First-principles data

ordered Ta0.5Nb0.5TiO4 (Pmmm) by MACE-MPA-0 (machine-learned potential) => θ_D^el 538.5 K
Li2ScInO4 (I-4m2) by PBEsol => θ_D^el 551.0 K